DFT results

Task: estimate the VASP (PBE, k-mesh) result for a charge-neutral OV centre with a single back-site carbon in 3C-SiC under an applied strain of (−1, −1, +1)%.
Answer: 0–0 transition energy 1.086 eV, Huang-Rhys factor S 1.93 and spontaneous emission lifetime 68.9 ns

Q: What does ΔSCF with r2SCAN (spin-purified singlet) give for hBN with C on B(-1,0) B(-1,1) B(0,0) B(0,1) N(-1,-1) N(-1,0) N(0,-1) N(0,0)?
A: The 0–0 transition energy is 1.867 eV.

Q: What does VASP (PBE, k-mesh) give for the NV defect in the −1 charge state in zinc-blende SiC with a cap of three germanium atoms at a strain of (+0.3%, +0.3%, +2%)?
A: The 0–0 transition energy is 0.8515 eV and the Stark difference dipole along z is 0.860 D.

Task: estimate the DFT code (r2SCAN) result for the negatively charged NV center in diamond at a strain of (−0.5%, −0.5%, 0%).
Answer: 0–0 transition energy 2.085 eV, spontaneous emission lifetime 21.0 ns and Stark difference dipole along z 2.62 D